Calculated properties

tetragonal Sc$_{5}$Co$_{4}$Cu [P4/mmm, no. 123]; DFT (r2SCAN); bulk modulus: 98 GPa
cubic RuIrCuSi [F-43m, no. 216]; DFT (r2SCAN); bulk modulus: 277 GPa
orthorhombic GaAl$_{5}$ [Cmmm, no. 65]; DFT (r2SCAN); bulk modulus: 87 GPa
trigonal ordered W$_{0.5}$Mo$_{0.5}$Te$_{0.5}$Se$_{0.5}$S [P3m1, no. 156]; r²SCAN+rVV10; bulk modulus: 54 GPa
Fe(BF4)2 [C2/m]; r²SCAN+U+rVV10; bulk modulus: 22 GPa
orthorhombic NbPtSi [Pnma, no. 62]; DFT (r2SCAN); bulk modulus: 231 GPa
Mg2In9Ga [P4/mmm]; DFT (r2SCAN); bulk modulus: 45 GPa
tetragonal Ti$_{3}$ZnAl$_{2}$ [P4/mmm, no. 123]; DFT (r2SCAN); bulk modulus: 118 GPa
triclinic Ni$_{2}$MnSbO$_{6}$ [P1, no. 1]; r²SCAN+U; bulk modulus: 188 GPa
hexagonal Sc$_{3}$RhGa$_{3}$Ge$_{2}$ [P-62m, no. 189]; DFT (r2SCAN); bulk modulus: 111 GPa
tetragonal ScPt$_{6}$Sb [P4/mmm, no. 123]; DFT (r2SCAN); bulk modulus: 214 GPa
NaMo3Se3 [P63/m]; DFT (r2SCAN); bulk modulus: 40 GPa